- BaCu2Al3 [P6/mmm]: LDA cell volume per atom 18.1 Å³/atom
- BaGa3Si [I4mm]: GGA-PBEsol cell volume per atom 21.2 Å³/atom
- In2BSb3 [P3m1]: r²SCAN+SOC cell volume per atom 29.4 Å³/atom
- Ti3V3Mo2WCo3 [Imm2]: HSEsol cell volume per atom 13.1 Å³/atom
- InSn [Pmmn]: PET-MAD-S 1.6 (machine-learned potential) cell volume per atom 26.4 Å³/atom
- scandium sesquisulfide (Sc2S3) [C2/c]: r²SCAN+D3(BJ) cell volume per atom 20.8 Å³/atom
- Cs2NaInH6 [Fm-3m], at 4.5 GPa: PBEsol+D3(BJ)-ATM cell volume per atom 14.0 Å³/atom
- TaMo5 [Cmmm], -1% biaxial strain in the (001) plane: GGA-PBEsol cell volume per atom 15.5 Å³/atom